DFT results

When AgGaGeSe4 (I-4) is calculated with r2SCAN+rVV10, the volume per atom is 25.4 Å³ per atom.